DFT results

[r2SCAN] bismuth tungsten oxide (Bi14WO24) [I4/m]: elastic stiffness C66 = 44.7 GPa